Relaxed structures from a DFT study of interstitial O at the Si core of the basal 90° Shockley partial in SiC (P63mc)

They can include metastable forms and reference structures, such as a clean host or a free molecule. Learned potentials proposed many of the starting structures, and made any amorphous part.

The defect in the dipole's cell (C448OSi448, charge +2), relaxed in r2SCAN:
897
Lattice="19.5304 -20.1947 -1.4829 17.7455 20.1947 1.5496 0 0 12.3107" pbc="T T T"
C 7.012 -2.98 -0.084
Si 5.335 -2.254 -0.101
C 19.114 -17.969 -0.018
Si 20.913 -17.343 -0.025
C 15.695 -15.421 0.001
C 20.989 -15.449 -0.004
Si 17.474 -14.795 0.002
Si 22.783 -14.826 0
C 17.502 -12.905 0.018
C 22.817 -12.92 0.023
Si 15.741 -12.271 0.022
Si 21.046 -12.284 0.023
Si 26.391 -12.316 0.044
C 10.428 -10.417 0.026
C 15.737 -10.395 0.035
C 21.054 -10.389 0.039
C 26.4 -10.396 0.049
Si 13.964 -9.776 0.036
Si 19.274 -9.758 0.041
Si 24.621 -9.75 0.046
C 8.647 -7.954 0.005
Si 10.419 -7.357 0.038
C 31.818 -5.319 0.034
Si 6.935 -4.853 -0.033
Si 28.199 -4.609 0.042
C 33.745 -2.814 0.009
C 28.213 -2.641 0.024
Si 31.986 -2.164 0.006
C 13.94 -7.9 0.051
C 19.25 -7.862 0.057
C 24.617 -7.83 0.057
C 29.975 -7.827 0.051
Si 15.695 -7.257 0.059
Si 21.021 -7.232 0.059
Si 26.402 -7.188 0.059
C 10.411 -5.509 0.061
C 15.642 -5.375 0.08
C 20.967 -5.338 0.076
C 26.393 -5.261 0.068
Si 12.137 -4.819 0.082
Si 17.388 -4.728 0.082
Si 22.733 -4.697 0.08
C 12.081 -2.935 0.128
C 17.272 -2.835 0.102
C 22.614 -2.801 0.103
Si 15.474 -2.218 0.116
Si 20.78 -2.191 0.102
Si 26.315 -2.115 0.082
C 15.247 -0.334 0.143
C 20.55 -0.306 0.127
C 26.218 -0.209 0.106
Si 18.745 0.325 0.119
Si 24.039 0.423 0.105
Si 10.318 -2.408 0.154
Si 13.419 0.279 0.192
C 9.894 -0.575 0.45
C 8.308 -0.559 1.101
Si 7.889 -2.392 1.442
C 2.933 -0.318 1.42
C 29.687 -0.218 1.443
Si 4.763 0.293 1.369
C 4.941 2.184 1.433
Si 6.781 2.767 1.439
Si 18.261 -17.328 1.523
C 23.661 -15.47 1.534
C 18.334 -15.439 1.538
Si 14.843 -14.768 1.544
Si 20.119 -14.809 1.538
Si 7.766 -7.35 1.538
C 7.779 -5.496 1.521
C 4.438 -2.876 1.45
Si 2.717 -2.214 1.456
Si 34.683 -2.189 1.545
Si 29.236 -2.093 1.542
C 34.9 -0.293 1.525
Si 36.703 0.334 1.522
Si 31.49 0.392 1.508
C 31.601 2.278 1.535
Si 33.385 2.892 1.539
C 6.822 4.677 1.494
C 12.207 9.778 1.55
Si 10.431 10.433 1.543
C 15.801 12.31 1.532
C 21.1 12.283 1.534
Si 17.586 12.931 1.53
Si 22.872 12.887 1.535
Si 12.245 12.968 1.531
C 17.646 14.824 1.51
C 22.909 14.762 1.512
Si 14.108 15.479 1.512
Si 19.439 15.451 1.504
C 19.557 17.349 1.475
Si 17.817 17.995 1.48
C 14.86 -12.891 1.558
C 20.154 -12.911 1.558
C 25.49 -12.945 1.576
Si 13.095 -12.266 1.56
Si 18.388 -12.279 1.561
Si 23.716 -12.295 1.567
C 13.088 -10.405 1.572
C 18.389 -10.392 1.576
C 23.727 -10.388 1.581
Si 11.313 -9.806 1.569
Si 16.615 -9.762 1.578
Si 21.945 -9.754 1.581
Si 27.293 -9.752 1.591
C 11.301 -7.947 1.577
C 16.587 -7.874 1.595
C 21.931 -7.847 1.595
C 27.299 -7.821 1.596
Si 13.052 -7.297 1.592
Si 18.35 -7.242 1.598
Si 23.71 -7.211 1.598
Si 29.085 -7.184 1.592
C 13.017 -5.425 1.617
C 18.292 -5.355 1.616
C 23.673 -5.304 1.61
C 29.103 -5.246 1.585
Si 9.541 -4.918 1.601
Si 14.748 -4.752 1.623
Si 20.049 -4.716 1.618
Si 30.937 -4.675 1.575
Si 25.455 -4.645 1.608
C 19.927 -2.823 1.635
C 31.019 -2.769 1.555
C 25.384 -2.725 1.617
Si 18.115 -2.203 1.641
Si 23.508 -2.165 1.625
C 23.294 -0.276 1.646
Si 21.426 0.346 1.637
C 10.507 2.085 1.646
C 15.932 2.203 1.641
C 21.254 2.232 1.62
C 26.439 2.384 1.624
Si 12.299 2.77 1.642
Si 17.69 2.841 1.627
Si 22.984 2.886 1.627
Si 28.166 3.038 1.576
C 12.235 4.673 1.6
C 17.611 4.728 1.602
C 22.923 4.761 1.595
C 28.183 4.871 1.556
Si 8.628 5.286 1.56
Si 14.016 5.332 1.597
Si 19.372 5.37 1.597
Si 24.665 5.428 1.586
Si 29.953 5.461 1.561
C 8.637 7.22 1.554
C 13.991 7.241 1.575
C 19.338 7.26 1.577
C 24.646 7.294 1.572
C 29.956 7.321 1.568
Si 12.203 7.863 1.567
Si 17.555 7.882 1.573
Si 22.868 7.895 1.573
Si 28.181 7.925 1.569
C 17.55 9.772 1.555
C 22.857 9.764 1.56
Si 15.776 10.407 1.55
Si 21.089 10.398 1.554
Si 26.396 10.381 1.565
C 9.556 -3.088 1.665
C 14.646 -2.86 1.652
Si 12.862 -2.26 1.676
C 17.906 -0.318 1.655
Si 16.092 0.31 1.673
C 12.571 -0.378 1.757
Si 10.7 0.185 1.889
Si 26.707 0.558 1.85
Si 7.493 0.207 2.748
C 5.62 -0.36 2.88
Si 28.859 0.563 2.908
Si 6.935 -4.853 3.045
C 7.011 -2.981 2.994
Si 5.335 -2.254 2.977
C 32.267 -0.269 3.043
Si 2.082 0.322 2.971
C 7.686 2.105 2.969
C 2.247 2.213 2.991
Si 4.062 2.827 2.982
Si 5.934 5.332 3.035
C 20.29 14.807 3.048
Si 22.072 15.422 3.043
Si 16.785 15.463 3.047
C 16.902 17.361 3.026
C 19.111 -17.969 3.058
Si 20.911 -17.344 3.052
C 15.695 -15.422 3.078
C 20.988 -15.45 3.073
Si 17.472 -14.796 3.08
Si 22.782 -14.826 3.077
C 17.502 -12.906 3.096
C 22.817 -12.92 3.1
Si 15.741 -12.271 3.099
Si 21.046 -12.285 3.1
Si 26.391 -12.316 3.122
C 10.428 -10.418 3.105
C 15.737 -10.395 3.114
C 21.054 -10.389 3.116
C 26.4 -10.397 3.127
Si 13.964 -9.777 3.114
Si 19.274 -9.758 3.118
Si 24.621 -9.75 3.123
C 8.647 -7.954 3.083
C 13.94 -7.901 3.129
C 19.251 -7.861 3.134
C 24.617 -7.829 3.134
C 29.976 -7.828 3.132
Si 10.419 -7.357 3.116
Si 15.694 -7.258 3.136
Si 21.023 -7.231 3.136
Si 26.4 -7.183 3.135
C 10.411 -5.509 3.139
C 26.387 -5.253 3.143
C 31.818 -5.32 3.116
Si 28.185 -4.589 3.119
C 33.746 -2.814 3.088
C 28.182 -2.601 3.095
Si 31.985 -2.162 3.086
Si 34.066 0.351 3.06
C 34.217 2.241 3.073
C 29.026 2.406 3.078
Si 9.543 2.692 3.138
Si 30.785 2.958 3.081
C 9.528 4.627 3.116
C 14.932 4.711 3.141
C 20.274 4.738 3.136
C 25.548 4.828 3.128
C 30.82 4.822 3.091
Si 11.319 5.296 3.13
Si 16.703 5.356 3.135
Si 22.026 5.385 3.132
Si 27.299 5.474 3.104
C 11.311 7.221 3.108
C 16.669 7.254 3.115
C 21.996 7.267 3.114
C 27.296 7.326 3.106
Si 9.531 7.863 3.093
Si 14.882 7.873 3.111
Si 20.217 7.886 3.112
Si 25.519 7.913 3.111
C 9.538 9.788 3.082
C 14.882 9.773 3.092
C 20.208 9.768 3.095
C 25.51 9.77 3.105
Si 13.106 10.414 3.087
Si 18.438 10.404 3.091
Si 23.737 10.387 3.097
C 13.128 12.328 3.073
C 18.458 12.3 3.072
C 23.739 12.258 3.079
Si 14.923 12.941 3.069
Si 20.235 12.918 3.069
C 14.98 14.84 3.053
C 15.641 -5.375 3.157
C 20.97 -5.337 3.151
Si 12.137 -4.819 3.16
Si 17.387 -4.728 3.159
Si 22.739 -4.694 3.151
C 12.081 -2.935 3.206
C 17.269 -2.837 3.177
C 22.631 -2.793 3.161
Si 10.318 -2.408 3.232
Si 15.472 -2.219 3.192
Si 20.792 -2.191 3.167
Si 26.236 -2.083 3.18
C 15.243 -0.334 3.218
C 20.591 -0.304 3.173
Si 18.763 0.325 3.18
Si 24.063 0.373 3.225
C 13.24 2.171 3.193
C 18.603 2.216 3.165
C 23.869 2.259 3.165
Si 15.011 2.82 3.174
Si 20.35 2.855 3.159
Si 25.566 2.974 3.161
C 25.856 -0.225 3.307
Si 13.417 0.279 3.268
C 9.894 -0.574 3.528
C 8.308 -0.559 4.179
Si 4.763 0.293 4.448
C 4.439 -2.877 4.529
Si 7.89 -2.392 4.519
Si 2.717 -2.214 4.535
C 2.934 -0.318 4.5
C 29.64 -0.196 4.461
C 4.941 2.184 4.512
Si 6.781 2.767 4.517
C 18.014 19.891 4.542
Si 18.258 -17.329 4.599
C 23.66 -15.471 4.612
C 18.334 -15.439 4.615
Si 14.841 -14.769 4.619
Si 20.118 -14.809 4.615
C 14.859 -12.891 4.636
C 20.154 -12.911 4.635
Si 13.094 -12.268 4.637
Si 18.388 -12.279 4.637
Si 23.715 -12.295 4.644
Si 11.313 -9.806 4.647
Si 7.766 -7.35 4.615
C 7.779 -5.496 4.599
C 31.002 -2.76 4.629
Si 34.678 -2.188 4.623
Si 29.215 -2.058 4.607
C 34.887 -0.292 4.603
Si 36.696 0.335 4.599
Si 31.428 0.39 4.554
C 31.599 2.276 4.606
Si 33.376 2.888 4.612
Si 28.169 3.033 4.625
C 6.822 4.677 4.572
C 28.181 4.871 4.632
Si 8.628 5.286 4.638
Si 29.953 5.459 4.632
C 8.637 7.22 4.631
C 29.956 7.321 4.645
Si 12.204 7.863 4.645
Si 28.181 7.923 4.648
C 12.208 9.778 4.628
C 17.55 9.772 4.633
C 22.857 9.765 4.637
Si 10.431 10.433 4.622
Si 15.776 10.407 4.628
Si 21.088 10.398 4.631
Si 26.396 10.38 4.643
C 15.801 12.31 4.611
C 21.1 12.283 4.612
Si 17.586 12.931 4.608
Si 22.872 12.887 4.613
Si 12.246 12.968 4.611
C 17.646 14.824 4.59
C 22.909 14.762 4.59
Si 14.108 15.479 4.591
Si 19.439 15.451 4.583
C 19.558 17.348 4.554
Si 17.818 17.994 4.56
C 25.49 -12.945 4.654
C 13.088 -10.407 4.65
C 18.39 -10.392 4.653
C 23.726 -10.388 4.658
Si 16.615 -9.761 4.655
Si 21.943 -9.755 4.658
Si 27.292 -9.751 4.668
C 11.301 -7.947 4.655
C 16.588 -7.873 4.672
C 21.928 -7.85 4.673
C 27.297 -7.819 4.672
Si 13.052 -7.297 4.67
Si 18.351 -7.242 4.675
Si 23.706 -7.213 4.675
Si 29.081 -7.178 4.668
C 13.017 -5.425 4.695
C 18.293 -5.354 4.693
C 23.664 -5.31 4.687
C 29.095 -5.235 4.66
Si 9.541 -4.918 4.679
Si 14.749 -4.752 4.701
Si 20.049 -4.716 4.692
Si 25.443 -4.655 4.688
Si 30.929 -4.666 4.651
C 9.557 -3.088 4.742
C 14.648 -2.86 4.73
C 19.929 -2.821 4.702
C 25.351 -2.75 4.708
Si 18.116 -2.202 4.712
Si 23.48 -2.165 4.71
C 17.907 -0.317 4.716
C 23.212 -0.282 4.736
Si 16.093 0.31 4.742
Si 21.4 0.341 4.721
C 10.508 2.085 4.723
C 15.931 2.203 4.715
C 21.243 2.231 4.701
C 26.433 2.388 4.699
Si 12.299 2.77 4.72
Si 17.689 2.84 4.7
Si 22.976 2.882 4.697
C 12.235 4.673 4.678
C 17.61 4.728 4.676
C 22.919 4.76 4.674
Si 14.017 5.332 4.675
Si 19.371 5.369 4.67
Si 24.66 5.431 4.666
C 13.991 7.24 4.652
C 19.338 7.259 4.653
C 24.644 7.297 4.653
Si 17.555 7.882 4.65
Si 22.867 7.897 4.651
Si 12.863 -2.26 4.754
C 12.572 -0.378 4.835
Si 26.623 0.544 4.916
Si 10.701 0.185 4.967
Si 7.493 0.207 5.826
Si 28.817 0.56 5.929
C 5.621 -0.36 5.958
Si 2.079 0.322 6.048
C 7.686 2.105 6.046
C 19.107 -17.968 6.136
Si 20.91 -17.344 6.13
Si 6.935 -4.853 6.123
C 7.012 -2.981 6.072
Si 5.335 -2.254 6.055
C 32.231 -0.263 6.108
Si 34.044 0.353 6.133
C 2.245 2.213 6.069
C 34.215 2.241 6.147
C 29.016 2.395 6.139
Si 4.061 2.827 6.059
Si 30.779 2.953 6.143
Si 5.933 5.332 6.112
C 18.458 12.3 6.15
Si 14.923 12.942 6.148
Si 20.235 12.918 6.147
C 14.978 14.841 6.133
C 20.291 14.807 6.126
Si 22.072 15.422 6.121
Si 16.784 15.463 6.126
C 16.899 17.363 6.105
C 15.697 -15.419 6.155
C 20.988 -15.45 6.151
Si 17.474 -14.795 6.156
Si 22.782 -14.826 6.155
C 17.503 -12.904 6.174
C 22.817 -12.92 6.178
Si 15.743 -12.268 6.175
Si 21.045 -12.285 6.177
Si 26.39 -12.316 6.2
C 10.428 -10.42 6.183
C 15.738 -10.393 6.191
C 21.053 -10.39 6.193
C 26.4 -10.396 6.204
Si 13.964 -9.777 6.192
Si 19.273 -9.759 6.196
Si 24.62 -9.75 6.201
C 8.648 -7.954 6.161
C 13.94 -7.9 6.207
C 19.249 -7.863 6.211
C 24.615 -7.83 6.212
C 29.973 -7.823 6.208
Si 10.419 -7.357 6.193
Si 15.695 -7.257 6.214
Si 21.019 -7.233 6.214
Si 26.399 -7.186 6.212
C 10.411 -5.509 6.216
C 15.643 -5.374 6.235
C 20.963 -5.339 6.229
C 26.383 -5.261 6.22
C 31.812 -5.314 6.193
Si 12.137 -4.819 6.237
Si 17.389 -4.727 6.236
Si 22.729 -4.7 6.228
Si 28.178 -4.584 6.196
C 22.604 -2.804 6.238
C 33.733 -2.809 6.166
C 28.163 -2.594 6.174
Si 20.773 -2.188 6.242
Si 31.967 -2.156 6.159
C 20.531 -0.305 6.239
C 18.591 2.217 6.241
C 23.856 2.261 6.246
Si 9.544 2.692 6.215
Si 20.335 2.858 6.231
Si 25.562 2.968 6.227
C 9.528 4.627 6.194
C 14.932 4.711 6.219
C 20.268 4.741 6.212
C 25.545 4.822 6.211
C 30.816 4.818 6.166
Si 11.319 5.296 6.207
Si 16.704 5.355 6.212
Si 22.019 5.388 6.206
Si 27.3 5.463 6.181
C 11.31 7.221 6.186
C 16.67 7.253 6.192
C 21.993 7.269 6.191
C 27.296 7.319 6.187
Si 9.531 7.863 6.171
Si 14.883 7.873 6.188
Si 20.215 7.887 6.189
Si 25.519 7.913 6.189
C 9.537 9.789 6.16
C 14.882 9.773 6.17
C 20.207 9.768 6.173
C 25.511 9.769 6.183
Si 13.106 10.415 6.165
Si 18.437 10.405 6.169
Si 23.737 10.386 6.174
C 13.128 12.329 6.152
C 23.74 12.257 6.157
C 12.082 -2.934 6.283
C 17.275 -2.833 6.254
Si 10.318 -2.408 6.309
Si 15.476 -2.218 6.269
Si 26.21 -2.106 6.255
C 15.25 -0.333 6.294
Si 13.421 0.279 6.346
Si 18.738 0.325 6.252
Si 23.981 0.372 6.295
C 13.241 2.171 6.27
Si 15.012 2.819 6.251
C 25.805 -0.243 6.393
C 9.895 -0.574 6.606
C 8.309 -0.559 7.256
Si 4.763 0.293 7.525
C 4.439 -2.876 7.606
Si 7.89 -2.392 7.597
Si 2.717 -2.214 7.612
C 2.934 -0.318 7.576
C 29.549 -0.162 7.561
Si 31.415 0.407 7.613
C 4.941 2.184 7.589
Si 6.781 2.767 7.595
C 6.822 4.677 7.65
C 19.556 17.349 7.632
Si 17.816 17.995 7.637
C 18.008 19.892 7.619
Si 18.258 -17.328 7.677
C 23.66 -15.47 7.689
C 18.333 -15.438 7.693
Si 14.854 -14.756 7.697
Si 20.118 -14.809 7.694
C 14.864 -12.884 7.713
C 20.154 -12.911 7.713
C 25.49 -12.945 7.731
Si 13.094 -12.27 7.714
Si 18.388 -12.278 7.715
Si 23.715 -12.296 7.722
C 13.088 -10.408 7.727
C 18.39 -10.391 7.732
C 23.725 -10.389 7.736
Si 11.313 -9.806 7.723
Si 16.615 -9.761 7.733
Si 21.942 -9.756 7.736
Si 27.292 -9.751 7.746
C 11.301 -7.947 7.732
Si 7.767 -7.351 7.693
Si 13.053 -7.296 7.747
Si 29.079 -7.176 7.745
C 7.779 -5.496 7.676
C 29.089 -5.232 7.738
Si 30.921 -4.661 7.728
C 30.983 -2.747 7.708
Si 34.672 -2.186 7.698
Si 29.184 -2.052 7.697
C 34.872 -0.289 7.677
Si 36.689 0.336 7.676
C 31.6 2.288 7.68
Si 33.382 2.892 7.685
Si 28.183 2.991 7.698
C 22.91 4.766 7.748
C 28.177 4.84 7.715
Si 8.628 5.286 7.715
Si 19.37 5.369 7.749
Si 24.652 5.434 7.739
Si 29.951 5.451 7.708
C 8.637 7.22 7.709
C 13.991 7.24 7.73
C 19.337 7.26 7.731
C 24.641 7.297 7.73
C 29.952 7.315 7.723
Si 12.203 7.863 7.723
Si 17.555 7.881 7.728
Si 22.865 7.897 7.728
Si 28.179 7.921 7.725
C 12.207 9.779 7.706
C 17.55 9.772 7.711
C 22.856 9.765 7.715
Si 10.43 10.435 7.699
Si 15.776 10.407 7.706
Si 21.088 10.398 7.709
Si 26.397 10.38 7.721
C 15.801 12.311 7.689
C 21.1 12.283 7.69
Si 17.586 12.931 7.686
Si 22.872 12.887 7.69
Si 12.243 12.972 7.688
C 17.646 14.825 7.667
C 22.909 14.762 7.668
Si 14.102 15.483 7.668
Si 19.438 15.451 7.66
C 16.588 -7.873 7.75
C 21.925 -7.852 7.75
C 27.296 -7.818 7.751
Si 18.35 -7.241 7.753
Si 23.701 -7.217 7.753
C 13.018 -5.425 7.772
C 18.293 -5.353 7.771
C 23.655 -5.316 7.766
Si 9.541 -4.918 7.756
Si 14.75 -4.751 7.779
Si 20.049 -4.714 7.772
Si 25.432 -4.67 7.761
C 9.557 -3.088 7.82
C 14.649 -2.859 7.808
C 19.93 -2.818 7.788
C 25.316 -2.776 7.771
Si 12.864 -2.26 7.831
Si 18.116 -2.199 7.794
Si 23.445 -2.163 7.781
C 17.908 -0.314 7.804
C 23.096 -0.285 7.779
Si 16.093 0.311 7.825
Si 21.335 0.342 7.777
C 10.508 2.085 7.801
C 15.93 2.203 7.795
C 21.221 2.234 7.773
C 26.432 2.34 7.774
Si 12.3 2.769 7.798
Si 17.687 2.84 7.78
Si 22.951 2.891 7.767
C 12.235 4.673 7.755
C 17.61 4.728 7.756
Si 14.017 5.332 7.752
C 12.574 -0.377 7.913
Si 10.702 0.186 8.044
Si 26.323 0.517 7.999
Si 7.493 0.207 8.903
C 5.621 -0.36 9.035
C 7.012 -2.981 9.149
Si 5.335 -2.254 9.132
Si 2.08 0.322 9.123
C 7.686 2.105 9.124
C 2.245 2.214 9.146
Si 4.061 2.827 9.136
C 19.11 -17.968 9.213
Si 20.911 -17.343 9.207
C 15.698 -15.417 9.236
C 20.988 -15.449 9.229
Si 17.476 -14.793 9.237
Si 22.782 -14.826 9.232
C 8.648 -7.954 9.238
Si 6.935 -4.853 9.201
C 33.731 -2.805 9.241
Si 31.963 -2.159 9.234
C 32.201 -0.255 9.191
Si 34.042 0.359 9.211
Si 29.14 0.622 9.162
C 34.21 2.245 9.227
C 29.086 2.433 9.234
Si 30.826 2.995 9.227
C 30.834 4.842 9.247
Si 5.933 5.332 9.19
Si 9.531 7.863 9.248
C 9.537 9.789 9.237
C 14.882 9.773 9.248
Si 13.105 10.415 9.242
Si 18.437 10.405 9.246
C 13.128 12.33 9.228
C 18.458 12.3 9.227
C 23.74 12.257 9.234
Si 14.922 12.943 9.225
Si 20.236 12.918 9.225
C 14.977 14.843 9.209
C 20.291 14.807 9.203
Si 22.072 15.422 9.198
Si 16.782 15.465 9.202
C 16.894 17.365 9.181
C 17.503 -12.904 9.252
C 22.817 -12.92 9.256
Si 15.743 -12.268 9.255
Si 21.046 -12.285 9.256
Si 26.39 -12.316 9.277
C 10.428 -10.419 9.259
C 15.737 -10.393 9.27
C 21.053 -10.39 9.272
C 26.399 -10.396 9.282
Si 13.964 -9.776 9.269
Si 19.274 -9.758 9.274
Si 24.62 -9.751 9.279
C 13.94 -7.9 9.284
C 19.25 -7.861 9.29
C 24.614 -7.831 9.29
C 29.975 -7.826 9.283
Si 10.419 -7.356 9.271
Si 15.695 -7.257 9.292
Si 21.02 -7.231 9.292
Si 26.398 -7.186 9.292
C 10.411 -5.509 9.294
C 15.643 -5.374 9.313
C 20.966 -5.336 9.308
C 26.377 -5.256 9.301
C 31.813 -5.314 9.265
Si 12.137 -4.818 9.315
Si 17.388 -4.726 9.315
Si 22.733 -4.696 9.312
Si 28.172 -4.584 9.276
C 17.274 -2.833 9.334
C 22.615 -2.793 9.335
C 28.142 -2.59 9.26
Si 15.475 -2.218 9.348
Si 20.777 -2.184 9.332
Si 26.131 -2.123 9.318
C 20.551 -0.298 9.347
Si 18.743 0.326 9.346
O 27.557 0.301 9.275
Si 23.801 0.368 9.346
C 13.241 2.171 9.349
C 18.591 2.218 9.324
C 23.823 2.265 9.311
Si 9.544 2.692 9.293
Si 15.011 2.82 9.331
Si 20.335 2.858 9.314
Si 25.539 2.976 9.294
C 9.528 4.627 9.272
C 14.932 4.711 9.297
C 20.269 4.74 9.294
C 25.538 4.822 9.278
Si 11.319 5.296 9.285
Si 16.704 5.356 9.291
Si 22.019 5.39 9.286
Si 27.298 5.456 9.255
C 11.31 7.221 9.263
C 16.67 7.253 9.27
C 21.993 7.269 9.27
C 27.295 7.313 9.263
Si 14.883 7.873 9.266
Si 20.215 7.887 9.268
Si 25.519 7.911 9.267
C 20.207 9.768 9.251
C 25.512 9.768 9.26
Si 23.737 10.386 9.252
C 12.082 -2.934 9.361
Si 10.319 -2.408 9.387
C 15.248 -0.333 9.375
C 25.449 -0.317 9.383
Si 13.42 0.279 9.425
C 9.895 -0.575 9.683
C 8.308 -0.559 10.334
Si 4.763 0.293 10.602
C 4.438 -2.876 10.683
Si 7.89 -2.392 10.674
Si 2.717 -2.214 10.689
C 2.933 -0.318 10.653
C 34.883 -0.289 10.747
C 29.641 -0.189 10.737
Si 36.696 0.336 10.748
Si 26.416 0.523 10.703
C 4.941 2.184 10.666
Si 6.781 2.767 10.672
C 6.822 4.677 10.727
C 17.646 14.825 10.744
C 22.909 14.762 10.745
Si 14.102 15.484 10.744
Si 19.438 15.451 10.737
C 19.556 17.349 10.708
Si 17.816 17.995 10.713
C 18.01 19.892 10.692
Si 18.265 -17.327 10.757
C 23.66 -15.47 10.767
C 18.336 -15.438 10.772
Si 14.844 -14.77 10.777
Si 20.12 -14.808 10.772
C 14.857 -12.893 10.79
C 20.155 -12.911 10.791
C 25.49 -12.945 10.809
Si 13.093 -12.267 10.793
Si 18.389 -12.278 10.794
Si 23.715 -12.295 10.8
C 13.088 -10.406 10.804
C 18.39 -10.391 10.809
C 23.726 -10.388 10.814
Si 11.313 -9.805 10.801
Si 16.615 -9.761 10.812
Si 21.943 -9.755 10.814
Si 27.292 -9.752 10.823
C 11.301 -7.947 10.81
C 16.588 -7.873 10.828
C 21.927 -7.85 10.828
C 27.297 -7.82 10.827
Si 7.767 -7.35 10.771
Si 13.052 -7.297 10.825
Si 18.351 -7.241 10.832
Si 23.705 -7.215 10.831
Si 29.083 -7.183 10.82
C 7.779 -5.496 10.754
C 13.017 -5.425 10.85
C 18.293 -5.353 10.85
C 23.663 -5.31 10.847
C 29.098 -5.244 10.809
Si 9.541 -4.918 10.834
Si 30.93 -4.671 10.804
C 31.002 -2.759 10.783
Si 34.677 -2.187 10.774
Si 29.212 -2.09 10.777
Si 31.494 0.408 10.769
C 31.608 2.29 10.775
C 26.437 2.352 10.813
Si 22.959 2.896 10.847
Si 33.392 2.897 10.775
Si 28.179 3.006 10.767
C 12.235 4.673 10.833
C 17.61 4.728 10.835
C 22.914 4.767 10.831
C 28.179 4.846 10.791
Si 8.628 5.286 10.793
Si 14.017 5.332 10.83
Si 19.371 5.37 10.829
Si 24.657 5.43 10.821
Si 29.952 5.455 10.786
C 8.637 7.22 10.786
C 13.991 7.24 10.808
C 19.338 7.26 10.81
C 24.643 7.294 10.808
C 29.953 7.317 10.802
Si 12.203 7.863 10.8
Si 17.555 7.882 10.806
Si 22.866 7.896 10.807
Si 28.179 7.922 10.801
C 12.207 9.778 10.783
C 17.55 9.772 10.788
C 22.857 9.764 10.793
Si 10.431 10.434 10.775
Si 15.776 10.407 10.783
Si 21.088 10.398 10.787
Si 26.397 10.38 10.798
C 15.801 12.311 10.766
C 21.101 12.283 10.767
Si 17.586 12.931 10.763
Si 22.872 12.887 10.768
Si 12.244 12.971 10.763
Si 14.749 -4.751 10.857
Si 20.049 -4.714 10.851
Si 25.443 -4.662 10.854
C 9.557 -3.088 10.897
C 14.648 -2.859 10.886
C 19.929 -2.819 10.87
C 25.347 -2.754 10.893
Si 12.863 -2.26 10.909
Si 18.115 -2.2 10.875
Si 23.468 -2.161 10.884
C 17.907 -0.315 10.89
C 23.151 -0.276 10.943
Si 16.093 0.31 10.906
Si 21.357 0.347 10.909
C 10.508 2.085 10.879
C 15.931 2.203 10.874
C 21.232 2.235 10.862
Si 12.299 2.769 10.876
Si 17.688 2.841 10.862
C 12.573 -0.377 10.991
Si 10.701 0.186 11.122
Si 7.493 0.207 11.981
C 5.62 -0.36 12.112
Si 2.081 0.322 12.201
C 7.686 2.105 12.201
C 2.246 2.214 12.223
Si 4.062 2.827 12.214
C 32.284 -0.267 12.286
Si 34.08 0.352 12.297
Si 29.088 0.579 12.266
C 34.222 2.242 12.309
C 28.993 2.378 12.323
Si 30.798 2.96 12.317
C 9.528 4.627 12.349
C 30.809 4.816 12.326
Si 5.934 5.332 12.268
Si 27.303 5.468 12.334
C 11.311 7.221 12.341
C 16.67 7.254 12.348
C 21.994 7.268 12.349
C 27.296 7.321 12.338
Si 9.531 7.863 12.326
Si 14.883 7.873 12.344
Si 20.216 7.887 12.346
Si 25.52 7.913 12.344
C 9.538 9.788 12.314
C 14.882 9.773 12.325
C 20.207 9.768 12.329
C 25.511 9.769 12.337
Si 13.105 10.414 12.319
Si 18.438 10.405 12.324
Si 23.737 10.386 12.33
C 13.128 12.329 12.304
C 18.458 12.3 12.305
C 23.74 12.257 12.312
Si 14.922 12.942 12.301
Si 20.236 12.918 12.302
C 14.978 14.842 12.284
C 20.291 14.807 12.281
Si 22.072 15.422 12.276
Si 16.783 15.464 12.279
C 16.897 17.364 12.257
C 13.24 2.171 12.427
C 18.597 2.217 12.404
C 23.874 2.278 12.385
Si 9.543 2.692 12.37
Si 15.011 2.82 12.409
Si 20.342 2.86 12.397
Si 25.586 2.959 12.383
C 14.932 4.711 12.375
C 20.271 4.741 12.373
C 25.555 4.814 12.354
Si 11.319 5.296 12.362
Si 16.703 5.356 12.37
Si 22.022 5.388 12.368
C 18.011 19.892 13.769
